Computed values

Calculations on an Al atom (in AlHO; bonded to O, and to 3 O of the surface) of the adsorbed product of the step (O)2AlCl* + H2O → (O)2Al(OH)* + HCl (earlier: AlCl3 monomer binds at O-H and loses Cl as HCl, then the grafted group loses Cl as HCl to another O-H) on hydroxylated α-Al2O3(0001) slab carrying 15.3 bridging OH groups per square nanometer of surface (surface concentration Γ = 0.73 nm⁻²) with r2SCAN ΔSCF on r2SCAN+rVV10 geometries (remark: its lab check passed, but had no case like this; the product may have lower forms) yield an Al 2p3/2 binding energy shift relative to the substrate peak of -0.05 eV, an initial-state term of ΔEB(Al 2p3/2) relative to the substrate line of -0.62 eV and a final-state relaxation term in BE(Al 2p3/2) − BE(substrate Al 2p3/2) of 0.57 eV.

With r2SCAN+rVV10, we obtain for the reaction Al-O-H* + InMe3 → Al-O-InMe2* + CH4 (next cycle's ligand exchange; following O-H* + AlMe3 → O-AlMe2* + CH4 and then O-AlMe2* + H2O → O-AlMe(OH)* + CH4 and then O-AlMe(OH)* + H2O → O-Al(OH)2* + CH4; the grafted Al is bonded to one O and one OH of the surface) on α-cristobalite SiO2(101) with 4.9 single silanols per nm² (1.63 nm² cell) (remark: not checked against measurements; the reference surface relaxed to a lower form; the starting fragment isn't quite the equation's) a reactant adsorption energy (negative if bound) of -1.16 eV, a reaction energy from separated reactants to separated products of -2.06 eV, a reaction energy ΔE from non-interacting reactants to adsorbed products, desorption not included of -2.28 eV and a ΔE for desorption of the volatile product of 0.22 eV.

Calculations on heavily B-doped diamond (Fd-3m, doping concentration 1.4 × 10²¹ cm⁻³, 0.781% of C lattice sites) (periodic neutral impurities, r2SCAN lattice of the undoped host, spin-orbit coupling neglected) with LAK on r2SCAN geometries (remark: the same calculation in HSE06 missed its lab check) yield a theoretical bandgap shift upon doping, measured between the host-like band edges of -0.112 eV.

Calculations on an added F atom (bonded to 1 Al at 1.82 Å and 1 Ga at 1.91 Å with an angle of 137°; 0.8 Å into the amorphous Al2O3 from the interface at the Ga face (0001) of GaN) at an O vacancy with added 2 F (charge 0; 0.7 Å into the amorphous Al2O3 from the interface at the Ga face (0001) of GaN) in a stack of Al2O3/GaN(0001) with HSE06 ΔSCF (remark: atoms' shifts narrowly missed their lab check; one small model of the interface; the glass has partly ordered) yield a F 1s core-level energy below the GaN valence band maximum, with one-point calibration to experiment of 683.57 eV.

With transition-state theory on r2SCAN+rVV10, we obtain for the reaction Nb-O + H2 → Nb-H + H-O of one molecule with one Nb-O bond in Nb2O5 in non-crystalline form (one 1.88 Å bond screened for low saddle-point and product energies, nearest neighbours 5 O for the attacked Nb and 2 Nb for the leaving O, whose bond angle is 99°) (remark: not checked against measurements; a learned potential made the glass; may be several orders of magnitude too high; the search is unsure in glasses with a metal; reducing the cations instead may be far more favourable; the attacked bond doesn't fully break; no tunnelling or back reaction) a log10 of the rate constant in s⁻¹ from the pre-reaction complex at 25 °C of 5.8 and a common logarithm of the rate per bond in s⁻¹ at sorption equilibrium with 1 bar of gas at 25 °C of -10.9.

With HSE06-D3(BJ)//r2SCAN+rVV10, we obtain for the etch step (*Ge)(*GeH)2GeI + I2(g) → (*Ge)(*GeH)GeI2 + *GeHI (I2 breaking the Ge-Ge chain bond) on Ge(110), with one H on each top Ge atom (1.36 nm² cell) (remark: not checked against measurements) a minimum ΔE_rxn over the sites sampled (separated reactants → product) of 0.70 eV.

Calculations on wurtzite-structure GaN containing 8.33 at.% lithium and 16.7 at.% zirconium relative to total cations (unstressed, one Ga36Zr8Li4N48 SQS, uniform polarity inversion across the flat-layer hexagonal state) with r2SCAN+rVV10 yield a transition-state cell volume normalized per cation site of 23.16 Å3, a c/a ratio in the transition-state geometry of 1.359 and a theoretical energy gap (at the transition state) of 1.36 eV.

Calculations on a Pt atom occupying a Nb lattice site in niobium trialuminide in I4/mmm, No. 139 with r2SCAN (remark: not checked against measurements) yield a dissolution energy of Pt with elemental bulk Pt and Nb as reference states of 0.54 eV.